Calculated properties

PBEsol ΔSCF on r²SCAN geometries gives a Rh dopant on a Sn site in tetragonal rutile stannic oxide (charge -1, atom: Sn with 6 O at 2.04 to 2.09 Å, 3.2 Å from the defect) (remark: such values missed their lab check, which had only other elements) a core-level Sn 3d binding-energy shift (relative to the perfect crystal) of -0.56 eV.

r²SCAN ΔSCF gives the Sn-vacancy pair (Sn_Si–V_Si) in c-silicon (charge -2, atom: Sn with 6 Si at 2.81 Å, part of the defect) (remark: such values missed their lab check, which had only other elements; one k-point can split like atoms by about 0.3 eV) a core-level Sn 3d binding-energy shift (relative to Sn on Si's site at charge 0) of -0.51 eV, an initial-state part of the Sn 3d shift (relative to Sn on Si's site at charge 0) of -0.47 eV and a final-state (screening) part of the Sn 3d shift (relative to Sn on Si's site at charge 0) of -0.04 eV.

HSE06 ΔSCF on r²SCAN geometries predicts that the Si-Sn pair (Si_Hf–Sn_Hf) in baddeleyite-type hafnium dioxide (charge -2, atom: Sn with 7 O at 2.12 to 2.56 Å, part of the defect) (remark: such values missed their lab check, which had only other elements) has a core-level Sn 3d binding-energy shift (relative to Sn on Hf's site at charge 0) of -1.86 eV.